Simulation summary

O atom in an interstitial position near the boundary between orthorhombic HfO2(100) and amorphous SiO2, 1.3 Å into the amorphous SiO2 from interface 1, bonded to 1 O + 1 Si at charge 0, bonded to 1 Hf + 1 Si at charge -2 / HISS (remark: one site in one model; a metastable level in HSE06; the same calculation in HSE06 missed its lab check) / ε(0/-1) above the valence band of orthorhombic-phase HfO2: 3.44 eV / ε(-1/-2) above the valence band of orthorhombic-phase HfO2: 2.17 eV